{"compound": "rhombohedral Nb4Rh", "space_group": "No. 166", "system": "neutral vacant Rh site, Nb-rich limit, 35-atom supercell", "method": "HSE06", "remark": "doubtful: it includes the strain energy of another functional's geometry", "ΔE_f [eV]": 3.2}
{"compound": "Cr3N", "space_group": "P312", "system": "neutral Cr vacancy, 24-atom cell, N-rich", "method": "r2SCAN", "ΔE_f [eV]": 1.3}
{"compound": "tetragonal Sc5Bi4Te", "space_group": "No. 87", "system": "neutral vacant Bi site, 30 atoms per supercell, pure elements as reference", "method": "N12", "remark": "doubtful: it includes the strain energy of another functional's geometry", "ΔE_f [eV]": 2.8}
{"compound": "orthorhombic TiNbMo6", "space_group": "No. 38", "system": "neutral Ti antisite on the Mo site (site 4 of 4), 32 atoms per supercell, pure elements as reference", "method": "PET-MAD-S 1.6 (machine-learned potential)", "ΔE_f [eV]": -0.3}
{"compound": "tetragonal Hf2PdAg3", "space_group": "No. 99", "system": "neutral Ag antisite on the Hf site (next to 9 Ag and 1 Pd), 24 atoms per supercell, pure elements as reference", "method": "r2SCAN+SOC", "ΔE_f [eV]": 0.6}
{"compound": "monoclinic ordered GeS0.375Te0.625", "space_group": "No. 8", "system": "neutral interstitial Li atom, 32 atoms per supercell, pure elements as reference", "method": "PBEsol", "ΔE_f [eV]": -0.4}
{"compound": "tetragonal TiPd2Zn3", "space_group": "No. 99", "system": "neutral Zn antisite on the Pd site (next to 4 Pd, 4 Ti and 6 Zn), 24 atoms per supercell, pure elements as reference", "method": "MACE-MPA-0 (machine-learned potential)", "ΔE_f [eV]": 1.1}
{"compound": "rhombohedral Hf4InTe8", "space_group": "No. 166", "system": "neutral native Te interstitial, 52 atoms per supercell, pure elements as reference", "method": "PBEsol", "ΔE_f [eV]": 1.1}
{"compound": "monoclinic Ga3Al4N7", "space_group": "No. 12", "system": "neutral vacant Al site (site 2 of 2), 42 atoms per supercell, pure elements as reference", "method": "r2SCAN+rVV10", "remark": "doubtful: it includes the strain energy of another functional's geometry", "ΔE_f [eV]": 7.8}
{"compound": "monoclinic In5GaSb6", "space_group": "No. 3", "system": "neutral Ga antisite on the In site (site 3 of 3), 24 atoms per supercell, pure elements as reference", "method": "r2SCAN", "ΔE_f [eV]": 0.2}
{"compound": "trigonal ordered In0.875Ga0.125Se0.75S0.25", "space_group": "No. 156", "system": "neutral native S interstitial, 48 atoms per supercell, pure elements as reference", "method": "rVV10", "ΔE_f [eV]": 0.7}
{"compound": "Ag5Al3", "space_group": "Cm", "system": "neutral Al vacancy (next to 8 Ag and 4 Al), 32-atom cell, Ag-rich", "method": "HSE06", "remark": "doubtful: it includes the strain energy of another functional's geometry", "ΔE_f [eV]": 0.6}